Simulation summary

a shorted capacitor of tetragonal (P4mm) BaTiO3 (001) between SrO-ended SrRuO3(001) electrodes, 13 cation planes thick, ending in TiO2, cubic perovskite SrRuO3 strained to fit the film, abrupt single-domain model, at the interface that the polarization points away from; r²SCAN+rVV10 (remark: not checked against measurements); surface density of contacts between the film's Ti and the electrode's Sr: 25.4 per nm²; minimum Ti(film)–Sr(electrode) interatomic distance d_min: 3.40 Å; average Ti(film)–Sr(electrode) contact distance: 3.40 Å; surface density of contacts between the film's Ba and the electrode's Sr: 6.4 per nm²; minimum Ba(film)–Sr(electrode) interatomic distance d_min: 3.90 Å; average Ba(film)–Sr(electrode) contact distance: 3.90 Å
a shorted capacitor of tetragonal (P4mm) BaTiO3 (001) between SrO-ended SrIrO3(001) electrodes, 17 cation planes thick, ending in TiO2, cubic perovskite SrIrO3 strained to fit the film, abrupt single-domain model, at the interface that the polarization points toward; r²SCAN+rVV10 (remark: not checked against measurements); surface density of contacts between the film's Ti and the electrode's Sr: 25.4 per nm²; minimum Ti(film)–Sr(electrode) interatomic distance d_min: 3.39 Å; average Ti(film)–Sr(electrode) contact distance: 3.39 Å; surface density of contacts between the film's Ba and the electrode's Sr: 6.4 per nm²; minimum Ba(film)–Sr(electrode) interatomic distance d_min: 3.96 Å; average Ba(film)–Sr(electrode) contact distance: 3.96 Å
tetragonal BaTiO3(001) film (space group P4mm) between two short-circuited SrO-terminated SrVO3(001) electrodes, 17 cation planes thick, ending in TiO2, cubic perovskite SrVO3 strained to fit the film, abrupt single-domain model, at the interface that the polarization points away from; r²SCAN+rVV10 (remark: not checked against measurements); surface density of contacts between the film's Ti and the electrode's Sr: 25.4 per nm²; minimum Ti(film)–Sr(electrode) interatomic distance d_min: 3.42 Å; average Ti(film)–Sr(electrode) contact distance: 3.42 Å; surface density of contacts between the film's Ba and the electrode's Sr: 6.4 per nm²; minimum Ba(film)–Sr(electrode) interatomic distance d_min: 3.92 Å; average Ba(film)–Sr(electrode) contact distance: 3.92 Å
tetragonal PbTiO3(001) film (space group P4mm) between two short-circuited SrO-terminated SrRuO3(001) electrodes, 17 cation planes thick, ending in TiO2, cubic perovskite SrRuO3 strained to fit the film, abrupt single-domain model, with Al in place of all the outermost cations at its top interface, polarized toward the top interface, reached by spontaneous reversal from the opposite polarity, at the interface that the polarization points away from; r²SCAN+rVV10 (remark: not checked against measurements; the film reconstructed here); surface density of contacts between the film's Ti and the electrode's Sr: 26.6 per nm²; minimum Ti(film)–Sr(electrode) interatomic distance d_min: 3.37 Å; average Ti(film)–Sr(electrode) contact distance: 3.37 Å
a shorted capacitor of tetragonal (P4mm) PbTiO3 (001) between SrO-ended SrMoO3(001) electrodes, 17 cation planes thick, ending in TiO2, cubic perovskite SrMoO3 strained to fit the film, abrupt single-domain model, at the interface that the polarization points toward; r²SCAN+rVV10 (remark: not checked against measurements); surface density of contacts between the film's Ti and the electrode's Sr: 26.6 per nm²; minimum Ti(film)–Sr(electrode) interatomic distance d_min: 3.35 Å; average Ti(film)–Sr(electrode) contact distance: 3.35 Å; surface density of contacts between the film's Pb and the electrode's Sr: 6.6 per nm²; minimum Pb(film)–Sr(electrode) interatomic distance d_min: 3.85 Å; average Pb(film)–Sr(electrode) contact distance: 3.85 Å
tetragonal BaTiO3(001) film (space group P4mm) between two short-circuited SrO-terminated SrMoO3(001) electrodes, 17 cation planes thick, ending in TiO2, cubic perovskite SrMoO3 strained to fit the film, abrupt single-domain model, at the interface that the polarization points toward; r²SCAN+rVV10 (remark: not checked against measurements); surface density of contacts between the film's Ti and the electrode's Sr: 25.4 per nm²; minimum Ti(film)–Sr(electrode) interatomic distance d_min: 3.36 Å; average Ti(film)–Sr(electrode) contact distance: 3.36 Å; surface density of contacts between the film's Ba and the electrode's Sr: 6.4 per nm²; minimum Ba(film)–Sr(electrode) interatomic distance d_min: 3.88 Å; average Ba(film)–Sr(electrode) contact distance: 3.88 Å